## triclinic C₃₂H₂₈Ag₂F₂N₂O₄ (P-1)
r2SCAN+rVV10 results
energy above hull: 235 meV/atom
cohesive energy: 5.04 eV/atom
density: 1.89 g/cm³

## rhombohedral KH₃F₄ (R-3c)
DFT (r2SCAN) results
shear modulus: 9.9 GPa
Young's modulus: 25.9 GPa
Poisson ratio: 0.30
density: 2.13 g/cm³
hydrostatic bulk modulus: 19.0 GPa
universal anisotropy index: 1.1

## tetragonal CaAu₃Ge (P4/nmm)
DFT (r2SCAN) results
unscreened plasma energy of free electrons: 4.95 eV
least unscreened plasma energy over polarisations: 4.83 eV
lowest plasmon: 11.08 eV
plasmonic quality −ε1/ε2 at 633 nm: 0.77
sunlight absorbed by an opaque piece: 35 %
daylight through a 10 nm film: 33 %

## tetragonal Y₂Mn₃RuSi₄ (P-4m2)
DFT (r2SCAN) results
site moments (Ru): 0.08 μB

## triclinic Tl₂HgTcCl₈ (P-1)
r2SCAN+rVV10 results
energy above hull: 41 meV/atom
cohesive energy: 2.98 eV/atom
density: 4.84 g/cm³
formation energy with spin-orbit coupling: -1.066 eV/atom

## spinel CuCr₂Se₄
r2SCAN + spin-orbit coupling results
orbital moments (spins along a, Cu): 0.014 μB
orbital moments (spins along a, Cr): -0.009 μB
orbital moments (spins along a, Se): 0.004 μB

## Cs2Al2Si3O10 (Fdd2)
DFT (r2SCAN) results
bulk over shear modulus: 1.32
longitudinal sound speed: 4.32 km/s
transverse sound speed: 2.65 km/s
mean sound speed: 2.93 km/s
Debye temperature: 343 K
minimum lattice thermal conductivity: 0.83 W/(m K)

## trigonal RbTl₃(SeO₄)₂ (P-3m1)
DFT (r2SCAN) results
theoretical least direct gap with spin-orbit coupling: 3.62 eV

## trigonal AgZnAlF₆ (P-31c)
DFT (r2SCAN) results
field gradient Vzz (Al): 0.23 ×10²¹ V/m²
field gradient's asymmetry (Al): 0.00
quadrupole coupling size (Al): 0.826 MHz
highest NQR line (Al): 0.248 MHz
field gradient Vzz (F): -6.62 ×10²¹ V/m²
field gradient's asymmetry (F): 0.57

## Y6Sb2TeSe3 (C2/m)
r2SCAN+rVV10 results
states at Fermi level with spin-orbit coupling: 0.35 per eV per atom

## monoclinic Cs₄PbO₄ (P2₁/c)
r2SCAN+rVV10 results
elastic constant (C11): 48.5 GPa
elastic constant (C12): 23.1 GPa
elastic constant (C13): 23.8 GPa
elastic constant (C22): 38.6 GPa
elastic constant (C23): 12.0 GPa
elastic constant (C33): 41.6 GPa

## monoclinic NaGd₃Ti₂Sb₂O₁₄ (C2/m)
DFT (r2SCAN) results
electron density of states mass: 1.8 m_e
effective density of conduction states at 300 K: 6.3e+19 per cm³
distance to the next conduction band of its spin: 0.25 eV
distance to the conduction bottom of the other spin: 0.00 eV
hole mass: 1.7 m_e
hole density of states mass: 2.0 m_e